Computed values

r2SCAN+rVV10 predicts that C adsorbed on free-standing monolayer 1T-SnS2 (remark: the same atoms are lower as another defect; not checked against measurements) has a binding energy of the free neutral atom to the sheet (positive if bound) of 3.25 eV.
HSE06 gives the in-layer Fe interstitial defect in free-standing ML 2H-MoSe2 (remark: the same atoms are lower as another defect; not checked against measurements) a binding energy of the free neutral atom to the sheet (positive if bound) of -0.18 eV.